First-principles data

[hybrid DFT (HSE06)] BeGa2GeAs4 (I-42m): volume = 21.3 Å³ per atom